DFT results

At the DFT-LDA level, intermetallic YCuPdIn [F4̄3m, #216] (lattice fixed to that of YPtPdIn) shows a calculated energy band gap of 0.0 eV. At the optB88-vdW level, YInO₂S [P4mm, #99] shows a formation energy from the elements of -2.5 eV/atom.